Computed values

Crystal & Space group & System & Method & Bulk modulus B [GPa] \\
\hline
Sn$_{2}$Pd$_{5}$ & P4/mmm & - & DFT (r2SCAN) & 149 \\
Tl$_{2}$HCl & P4/mmm & - & DFT (r2SCAN) & 22 \\
AlNi$_{6}$Ti$_{5}$ & Immm & on the lattice of Ti5Ru6Al & DFT-PBEsol & 114 \\
MnLiNa$_{2}$H$_{6}$ & P-3m1 & - & DFT-PBEsol & 18 \\
Ni$_{2}$Pt$_{3}$Fe$_{2}$ & Cm & - & PET-OMat-S (machine-learned potential) & 118 \\
PbSr$_{2}$Sb$_{2}$ & Cmc2$_{1}$ & - & DFT (r2SCAN) & 32 \\
SnCu$_{2}$Hf$_{2}$SiAs$_{2}$ & P-4m2 & - & PET-OMat-S (machine-learned potential) & 117 \\
Zr$_{4}$HfN$_{4}$ & I4/m & - & PET-OMat-S (machine-learned potential) & 205 \\
AlIn$_{5}$Sb$_{3}$As$_{3}$ & P3m1 & - & DFT-PBEsol & 50 \\
FeCaRbCsH$_{6}$ & P3m1 & - & hybrid DFT (HSE06) & 17 \\
In2ZrC & P63/mmc & - & DFT-PBEsol & 102 \\
PtBa$_{4}$SI$_{2}$ & P2/m & - & MACE-MPA-0 (machine-learned potential) & 20 \\